First-principles data

SiC in P6̄m2, No. 187, ε_biax = -0.5% in the (0001) plane
functional: GFN1-xTB (tight binding)
remark: doubtful: it relaxed to a cell whose proportions differ from the given one's by over 8%
E_strain: 1.572 meV per atom
average in-plane stress (tensile positive): -3.191 GPa